- monoclinic HfO2 (P21/c), Nb on Hf's site next to interstitial N, charge -1, spin 1/2, about C1 symmetry, nucleus: Hf with 7 O at 2.02 to 2.28 Å, 3.28 Å from the atom with the most spin: HSE06 (remark: hardly checked against measurements for such a metal; this charge is never the stable one; the isotropic part lacks core polarization) ¹⁷⁷Hf A-tensor eigenvalue of smallest magnitude 6.68 MHz, ¹⁷⁷Hf HFC principal value A$_{ii}$ (second largest in magnitude) 7.02 MHz, ¹⁷⁷Hf A-tensor eigenvalue of largest magnitude 7.59 MHz